monoclinic potassium lithium fluoride (K2LiF3) (C2/c) was studied in r2SCAN, where its formation energy per atom equals -2.89 eV per atom. trigonal Hg2O2PbS2Sr (P3m1) was studied in r2SCAN+rVV10, where its calculated density equals 7.612 g/cc, its mean distance to the closest neighbouring atom equals 2.339 Å, its cell length a equals 4.001 Å, its c-axis lattice parameter equals 12.46 Å and its mean first-shell distance at the Hg site equals 2.173 Å. orthorhombic zirconium molybdenum germanide (ZrMoGe4) (Cmmm) was studied in r2SCAN, where its calculated density equals 7.992 g/cc, its mean distance to the closest neighbouring atom equals 2.786 Å, its cell length a equals 4.834 Å, its lattice parameter b equals 8.542 Å, its c-axis lattice parameter equals 4.807 Å and its average of the 10 shortest interatomic distances from the Zr site equals 2.806 Å. Within PBEsol, cubic strontium aluminum niobate (Fm-3m) (+1% biaxial strain in the (110) plane) is found to have a mean atomic volume of 11.9 Å³ per atom. Within PBEsol, Li2CdSnS4 (I-42m) (-3% biaxial strain in the (001) plane) (remark: without LO-TO splitting) is found to have a highest Γ-point phonon frequency of 383 cm^-1. cubic manganese cadmium nitride (Mn3CdN) (Pm-3m) was studied in r2SCAN (remark: not the ground state), where its mean atomic volume equals 13.3 Å³ per atom. Within PBEsol, tetragonal Hf-Ru compound Hf5Ru3 (P4/mmm) is found to have a C33 of 260.6 GPa, a C44 of 85.10 GPa, a polycrystalline Poisson's ratio ν (Hill average) of 0.286, a polycrystalline longitudinal elastic wave velocity v_l of 4.543 km s⁻¹, a transverse sound velocity v_t of the polycrystalline aggregate of 2.485 km s⁻¹ and a θ_D from elastic constants of 317.3 K. Within r2SCAN+rVV10, cubic tantalum nickel silicide (TaNiSi) (F-43m) (+2% biaxial strain in the (001) plane, other dimensions held) is found to have a computed energy gap of 0.00 eV. triclinic Ba4BiO10P3 (P1) was studied in r2SCAN (remark: doubtful: this method may have relaxed the cell to another structure than the given one), where its mean atomic volume equals 17.7 Å³ per atom. Within PBEsol, tetragonal Co-Ni compound CoNi2 (I4/mmm) (-0.5% biaxial strain in the (001) plane) (remark: without LO-TO splitting) is found to have a highest Γ-point phonon frequency of 291 cm^-1. Within optPBE-vdW, rhombohedral lead cadmium selenide (PbCd5Se6) (R3) is found to have an orientationally averaged effective hole mass (harmonic average) of 0.999 m_0. Within r2SCAN, rhombohedral CaGeIn4O8 (R3m) is found to have a formation energy per atom of -1.89 eV per atom. monoclinic lanthanum bismuth arsenide (LaBi2As) (C2/m) was studied in HISS, where its average DOS within approximately ±0.4 eV of the Fermi level equals 0.483 states/eV per atom. Within r2SCAN, tetragonal Au-Sn compound Au2Sn (I4/mmm) is found to have a formation energy per atom of -0.04 eV per atom. rhombohedral Al2As3In2P (R3m) (+1.12% shear strain between [1-100] and [11-20]) was studied in HSE06, where its computed smallest direct gap equals 1.467 eV, its elastic strain energy equals 0.402 meV per atom and its shear stress equals 0.461 GPa. YIr2B2C (I4/mmm) was studied in AM05+SOC (remark: doubtful: it includes the strain energy of another functional's geometry), where its formation energy per atom equals -0.55 eV per atom.